DFT results

Crystal & Symmetry & System & Method & Remark & Result \\
\hline
Ag (elemental silver) & - & (111)-oriented slab, about 7 Å thick, with Pt for the outermost Ag & PBE & - & DOS within ~0.2 eV of E$_F$ 1.225 states/eV per atom \\
WGeSi & Cm & - & PBEsol & - & DOS within ~0.2 eV of E$_F$ 0.158 states/eV per atom \\
B2 MgAu & - & (110) surface, 14.0 Å film & PBEsol & - & DOS within ~0.2 eV of E$_F$ 0.300 states/eV per atom \\
monteponite (cadmium(II) oxide) & - & (001) surface, 11.6 Å film & revPBE+D3(BJ) & - & DOS within ~0.2 eV of E$_F$ 0.043 states/eV per atom \\
orthorhombic TiNbSi$_4$ (titanium niobium silicide) & F222 & (110) surface, 4.1 Å film & r²SCAN & doubtful & DOS within ~0.2 eV of E$_F$ 0.525 states/eV per atom \\
IrPd3 & P21/m & - & LDA & - & DOS within ~0.2 eV of E$_F$ 1.549 states/eV per atom \\
NbRh & P4/mmm & - & PBEsol & - & DOS within ~0.2 eV of E$_F$ 0.810 states/eV per atom; average Fermi velocity 6.131 10⁵ m/s \\
RuP & Pnma & - & PBE & - & DOS within ~0.2 eV of E$_F$ 0.522 states/eV per atom \\